Computed values

Task: estimate the r²SCAN result for a Zn atom (bonded to 4 O; 3.74 Å from the defect) at an O vacancy holding two H (charge 0; as two H on metals; the missing O was bonded to 2 Ga and 2 Zn; nearest metals Zn at 1.7 Å, Ga at 2.0 Å, Ga at 2.2 Å, Zn at 2.4 Å and Zn at 3.5 Å) in amorphous Ga-Zn oxide (Ga:Zn = 2:1) (remark: not checked against measurements; a learned potential made the glass; with the core hole its sign may differ).
Answer: Zn 1s binding energy shift in the initial-state approximation, relative to the Zn mean in the pristine film -0.22 eV and initial-state ΔBE(Zn 1s) vs. the same atom without the defect 0.12 eV

Q: What does r²SCAN give for a Zn atom (bonded to 4 O; 3.35 Å from the defect) at an O vacancy with one H 2.5 Å away (charge +1; as H on metal; the missing O was bonded to 3 Ga; the metals nearest to the vacant site are Ga at 1.8 Å, Ga at 2.2 Å, Ga at 2.3 Å, Zn at 2.8 Å and Ga at 3.1 Å) in a-InGaZnO (In:Ga:Zn = 1:4:1) (remark: not checked against measurements; a learned potential made the glass; without the cell's charged background, about 0.2 eV higher per unit of positive charge; with the core hole its sign may differ)?
A: The Zn 1s binding energy shift in the initial-state approximation, relative to the Zn mean in the pristine film is 0.05 eV and the initial-state ΔBE(Zn 1s) vs. the same atom without the defect is 0.18 eV.

Q: What does r²SCAN give for a Zn atom (bonded to 4 O; 2.97 Å from the defect) at interstitial H (charge -1; as a hydroxyl; nearest metals Zn at 2.3 Å, Zn at 2.4 Å, In at 2.8 Å, Zn at 3.0 Å and In at 3.0 Å) in amorphous oxide of In and Zn in the atomic ratio 1:2 (remark: not checked against measurements; a learned potential made the glass; it may ionize in a larger cell; metals trap two of the electrons, and in HSE06 such forms are almost never as stable as charge +1; without the cell's charged background, about 0.2 eV higher per unit of positive charge; with the core hole its sign may differ)?
A: The Zn 1s binding energy shift in the initial-state approximation, relative to the Zn mean in the pristine film is -0.12 eV and the initial-state ΔBE(Zn 1s) vs. the same atom without the defect is -0.28 eV.

Q: What does r²SCAN give for a Zn atom (bonded to 4 O; 3.28 Å from the defect) at interstitial H (charge +1; as a hydroxyl; nearest metals Zn at 2.3 Å, Zn at 2.5 Å, Zn at 2.5 Å, Zn at 2.6 Å and Zn at 2.7 Å) in amorphous Ga-Zn oxide (Ga:Zn = 1:5) (remark: not checked against measurements; a learned potential made the glass; without the cell's charged background, about 0.2 eV higher per unit of positive charge; with the core hole its sign may differ)?
A: The Zn 1s binding energy shift in the initial-state approximation, relative to the Zn mean in the pristine film is 0.22 eV and the initial-state ΔBE(Zn 1s) vs. the same atom without the defect is 0.10 eV.

Task: estimate the r²SCAN result for a Zn atom (bonded to 4 O; 3.99 Å from the defect) at interstitial H (charge -1; as a hydroxyl; nearest metals Zn at 2.4 Å, Zn at 2.5 Å, Ga at 2.9 Å, Ga at 3.2 Å and In at 3.3 Å) in a-InGaZnO (In:Ga:Zn = 3:1:2) (remark: not checked against measurements; a learned potential made the glass; it may ionize in a larger cell; metals trap two of the electrons, and in HSE06 such forms are almost never as stable as charge +1; includes a lasting rearrangement of the glass; without the cell's charged background, about 0.2 eV higher per unit of positive charge; with the core hole its sign may differ).
Answer: Zn 1s binding energy shift in the initial-state approximation, relative to the Zn mean in the pristine film 0.36 eV and initial-state ΔBE(Zn 1s) vs. the same atom without the defect -0.06 eV

Task: estimate the r²SCAN result for a Zn atom (bonded to 5 O; 3.28 Å from the defect) at an O vacancy with one H 2.3 Å away (charge -1; as H on metal; the missing O was bonded to 1 In and 4 Zn; the metals nearest to the vacant site are Zn at 1.5 Å, Zn at 1.7 Å, Zn at 2.0 Å, Zn at 2.4 Å and In at 2.4 Å) in amorphous In-Zn oxide (In:Zn = 1:5) (remark: not checked against measurements; a learned potential made the glass; it may ionize in a larger cell; metals trap two of the electrons, and in HSE06 such forms are almost never as stable as charge +1; without the cell's charged background, about 0.2 eV higher per unit of positive charge; with the core hole its sign may differ).
Answer: Zn 1s binding energy shift in the initial-state approximation, relative to the Zn mean in the pristine film -0.19 eV and initial-state ΔBE(Zn 1s) vs. the same atom without the defect 0.00 eV

Q: What does r²SCAN give for a Zn atom (bonded to 4 O; 2.82 Å from the defect) at an O vacancy with one H 2.6 Å away (charge -1; as H on metal; the missing O was bonded to 3 In and 1 Zn; the metals nearest to the vacant site are In at 1.8 Å, Zn at 2.3 Å, In at 2.3 Å, In at 2.6 Å and Zn at 2.8 Å) in amorphous In-Ga-Zn oxide (In:Ga:Zn = 2:1:3) (remark: not checked against measurements; a learned potential made the glass; it may ionize in a larger cell; metals trap two of the electrons, and in HSE06 such forms are almost never as stable as charge +1; without the cell's charged background, about 0.2 eV higher per unit of positive charge; with the core hole its sign may differ)?
A: The Zn 1s binding energy shift in the initial-state approximation, relative to the Zn mean in the pristine film is -0.21 eV and the initial-state ΔBE(Zn 1s) vs. the same atom without the defect is -0.02 eV.

Q: What does r²SCAN give for a Zn atom (neighbours O at 1.90, 1.91, 1.92 and 2.33 Å; nearest metal Zn at 2.76 Å; 2.14 Å from the defect) at an O vacancy (charge +2; the missing O was bonded to 1 Ga and 3 Zn; nearest metals Zn at 2.0 Å, Zn at 2.1 Å, Zn at 2.1 Å, Ga at 2.5 Å and Zn at 3.2 Å) in amorphous In-Ga-Zn oxide (In:Ga:Zn = 1:3:6) (remark: not checked against measurements; a learned potential made the glass; without the cell's charged background, about 0.2 eV higher per unit of positive charge; with the core hole its sign may differ)?
A: The Zn 1s binding energy shift in the initial-state approximation, relative to the Zn mean in the pristine film is 0.19 eV and the initial-state ΔBE(Zn 1s) vs. the same atom without the defect is -0.48 eV.

Task: estimate the r²SCAN result for a Zn atom (bonded to 4 O; 3.25 Å from the defect) at an O vacancy (charge +2; the missing O was bonded to 2 In and 1 Ga; nearest metals In at 1.4 Å, In at 2.5 Å, Zn at 2.9 Å, Ga at 3.0 Å and Zn at 3.3 Å) in a-InGaZnO (In:Ga:Zn = 5:1:3) (remark: not checked against measurements; a learned potential made the glass; includes a lasting rearrangement of the glass; without the cell's charged background, about 0.2 eV higher per unit of positive charge; with the core hole its sign may differ).
Answer: Zn 1s binding energy shift in the initial-state approximation, relative to the Zn mean in the pristine film 0.30 eV and initial-state ΔBE(Zn 1s) vs. the same atom without the defect 0.15 eV

Task: estimate the r²SCAN result for a Zn atom (bonded to 4 O; 3.00 Å from the defect) at interstitial H (charge -1; as a hydroxyl; nearest metals Zn at 2.5 Å, Zn at 2.6 Å, Ga at 2.6 Å, Zn at 2.7 Å and Zn at 3.0 Å) in a-InGaZnO (In:Ga:Zn = 5:1:6) (remark: not checked against measurements; a learned potential made the glass; it may ionize in a larger cell; metals trap two of the electrons, and in HSE06 such forms are almost never as stable as charge +1; includes a lasting rearrangement of the glass; without the cell's charged background, about 0.2 eV higher per unit of positive charge; with the core hole its sign may differ).
Answer: Zn 1s binding energy shift in the initial-state approximation, relative to the Zn mean in the pristine film -0.35 eV and initial-state ΔBE(Zn 1s) vs. the same atom without the defect 0.02 eV

Task: estimate the r²SCAN result for a Zn atom (bonded to 5 O; 2.41 Å from the defect) at interstitial H (charge +1; as a hydroxyl; nearest metals Zn at 2.4 Å, Zn at 2.4 Å, Zn at 2.4 Å, Zn at 2.6 Å and In at 2.7 Å) in a-InGaZnO (In:Ga:Zn = 1:1:4) (remark: not checked against measurements; a learned potential made the glass; includes a lasting rearrangement of the glass; without the cell's charged background, about 0.2 eV higher per unit of positive charge; with the core hole its sign may differ).
Answer: Zn 1s binding energy shift in the initial-state approximation, relative to the Zn mean in the pristine film 0.02 eV and initial-state ΔBE(Zn 1s) vs. the same atom without the defect -0.10 eV

Task: estimate the r²SCAN result for a Zn atom (bonded to 4 O; 2.61 Å from the defect) at an O vacancy (charge 0; the missing O was bonded to 1 In, 1 Ga and 1 Zn; nearest metals Ga at 1.7 Å, Zn at 1.8 Å, Zn at 2.6 Å, In at 2.9 Å and Ga at 3.7 Å) in a-InGaZnO (In:Ga:Zn = 2:1:2) (remark: not checked against measurements; a learned potential made the glass; with the core hole its sign may differ).
Answer: Zn 1s binding energy shift in the initial-state approximation, relative to the Zn mean in the pristine film 0.46 eV and initial-state ΔBE(Zn 1s) vs. the same atom without the defect -0.27 eV

Q: What does r²SCAN give for a Zn atom (bonded to 4 O; 3.87 Å from the defect) at an O vacancy holding one H (charge -1; as H on metal; the missing O was bonded to 3 Ga; nearest metals Ga at 1.5 Å, Ga at 1.9 Å, Ga at 2.0 Å, Zn at 2.5 Å and Zn at 3.4 Å) in amorphous oxide of Ga and Zn in the atomic ratio 1:2 (remark: not checked against measurements; a learned potential made the glass; it may ionize in a larger cell; metals trap two of the electrons, and in HSE06 such forms are almost never as stable as charge +1; without the cell's charged background, about 0.2 eV higher per unit of positive charge; with the core hole its sign may differ)?
A: The Zn 1s binding energy shift in the initial-state approximation, relative to the Zn mean in the pristine film is -0.92 eV and the initial-state ΔBE(Zn 1s) vs. the same atom without the defect is -0.22 eV.

Q: What does r²SCAN give for a Zn atom (neighbours O at 1.96, 2.00, 2.06 and 2.14 Å; H at 1.67 Å; nearest metal In at 3.00 Å; 1.67 Å from the defect) at interstitial H (charge -1; as H on metal; nearest metals Zn at 1.7 Å, In at 1.9 Å, In at 2.7 Å, In at 3.1 Å and In at 3.2 Å) in amorphous In-Zn oxide (In:Zn = 2:1) (remark: not checked against measurements; a learned potential made the glass; usually not the lowest form at this charge; without the cell's charged background, about 0.2 eV higher per unit of positive charge; with the core hole its sign may differ)?
A: The Zn 1s binding energy shift in the initial-state approximation, relative to the Zn mean in the pristine film is -0.16 eV and the initial-state ΔBE(Zn 1s) vs. the same atom without the defect is 0.14 eV.

Q: What does r²SCAN give for a Zn atom (bonded to 6 O; 3.81 Å from the defect) at an O vacancy (charge 0; the missing O was bonded to 2 Ga and 2 Zn; nearest metals Ga at 1.2 Å, Ga at 1.6 Å, Zn at 2.4 Å, Zn at 2.4 Å and Zn at 3.4 Å) in amorphous oxide of Ga and Zn in the atomic ratio 1:1 (remark: not checked against measurements; a learned potential made the glass; with the core hole its sign may differ)?
A: The Zn 1s binding energy shift in the initial-state approximation, relative to the Zn mean in the pristine film is -0.59 eV and the initial-state ΔBE(Zn 1s) vs. the same atom without the defect is 0.04 eV.

Task: estimate the r²SCAN result for a Zn atom (bonded to 4 O; 2.87 Å from the defect) at an O vacancy (charge +2; the missing O was bonded to 2 In and 1 Ga; nearest metals Ga at 2.3 Å, In at 2.5 Å, In at 2.6 Å, Zn at 2.9 Å and In at 3.1 Å) in a-InGaZnO (In:Ga:Zn = 3:2:1) (remark: not checked against measurements; a learned potential made the glass; without the cell's charged background, about 0.2 eV higher per unit of positive charge; with the core hole its sign may differ).
Answer: Zn 1s binding energy shift in the initial-state approximation, relative to the Zn mean in the pristine film -0.15 eV and initial-state ΔBE(Zn 1s) vs. the same atom without the defect -0.21 eV

Task: estimate the r²SCAN result for a Zn atom (with a share of the trapped electrons; neighbours O at 2.01, 2.02 and 2.26 Å; nearest metal Zn at 2.84 Å; 1.58 Å from the defect) at an O vacancy with one H 2.3 Å away (charge -1; as H on metal; the missing O was bonded to 2 In and 2 Zn; the metals nearest to the vacant site are Zn at 1.6 Å, In at 1.8 Å, Zn at 1.9 Å, In at 2.3 Å and Ga at 3.4 Å) in amorphous InGaZnO4 (cooled at 270 K/ps) (remark: not checked against measurements; a learned potential made the glass; it may ionize in a larger cell; metals trap two of the electrons, and in HSE06 such forms are almost never as stable as charge +1; without the cell's charged background, about 0.2 eV higher per unit of positive charge; with the core hole its sign may differ).
Answer: Zn 1s binding energy shift in the initial-state approximation, relative to the Zn mean in the pristine film 0.78 eV and initial-state ΔBE(Zn 1s) vs. the same atom without the defect 0.77 eV